{"compound": "Si(100)-(2×1) passivated with one Cl per dimer atom (two per dimer)", "system": "etch step (*Si)GeCl3 + *Si-Cl → *Si-*Si + GeCl4(g), where the two that stay were already bonded before the step (GeCl4 leaving, with a neighbour's Cl; once the site has reacted with 2 Cl2; Ge in place of the reacting Si atom), surface unit cell of 1.18 nm²", "method": "transition-state theory on HSE06-D3(BJ)//r2SCAN+rVV10", "remark": "r2SCAN+rVV10 missed its lab check on barriers; includes the strain of a crowded layer", "log10 of the rate constant of crossing the barrier in s⁻¹ (from an intermediate, 25 °C)": 4.8, "log10 of the rate constant of crossing the barrier in s⁻¹ (from an intermediate, 250 °C)": 8.2, "log10 of the rate constant of crossing the barrier in s⁻¹ (from an intermediate, 600 °C)": 10.0}